Computed values

ZrO2, Sn migration by the interstitial mechanism, monoclinic, charge 0 | RPA+ on HSE06's orbitals (remark: this method missed its lab check) | migration barrier (along [1 0 1]) 2.23 eV